Computed values

crystal & case & method & remark & result \\
\hline
H replacing O in the TiN(001) / a-Al2O3 / TiN(001) stack with 5.2 O atoms per nm² in excess & interface 1, a-Al2O3 side, 8.8 Å from the electrode's surface plane, site bonded to 3 Al, 8.6×10¹³ /cm² & HSE06 hybrid DFT & one site in one model; includes another atom's leaving its site & charge state at the electrode's Fermi level 1 e; number of Bader electrons that the electrode gains from the defect 0.35; length of the H atom's shortest bond, to Al 1.700 Å; Bader charge of the H atom -0.79 e \\
interstitial H in a stack of monoclinic HfO2(010) between TiN(001) electrodes with 3.7 more O per nm² & 5.6 Å from the electrode's outer plane at interface 1, in the monoclinic HfO2, 9.4×10¹³ per cm² & LAK & one site in one model; the charge is unsure & charge state at the electrode's Fermi level 1 e \\
Al substituting for Hf in amorphous HfO2 sandwiched between Ru(0001) electrodes & interface 1, a-HfO2 side, 5.5 Å from the electrode's surface plane, site bonded to 8 O, 10.5×10¹³ /cm² & HSE06 hybrid DFT & one site in one model; run without spin & charge state at the electrode's Fermi level -1 e; number of Bader electrons that the electrode gains from the defect -0.40; length of the Al atom's shortest bond, to O 1.870 Å; Bader charge of the Al atom 2.59 e \\